Calculated properties

[r2SCAN on a learned potential's geometries] excess carbon atom in a-W64B20N16, averaged over structural models (remark: an unconverged hop may be higher; a learned potential made the glass): average hop distance along the lowest-barrier percolating path = 1.4 angstrom
[r2SCAN on a learned potential's geometries] excess hydrogen atom in a-Ru80P20, averaged over structural models (remark: a learned potential made the glass): average hop distance along the lowest-barrier percolating path = 1.5 angstrom